DFT results

At the r²SCAN+rVV10 level, a free-standing (101) film of 6 cation layers cut from polar orthorhombic (Pmn21) HfO2 (indexed on a 3.4 × 5.1 × 3.8 Å cell, with 1 × (F⁻ added on the positive face and O replaced by F on the negative face) per 26 Å² cell) (remark: not checked against measurements; includes the effect of the field from its faces' net charge; it may have no barrier to the lower form; only metastable) shows an excess stress per face along the cell's 5.09 Å edge (positive if tensile) of -2.72 N/m, an excess stress per face perpendicular to the cell's 5.09 Å edge (positive if tensile) of 4.35 N/m and a magnitude of the shear excess stress per face along the cell's 5.09 Å edge of 2.49 N/m.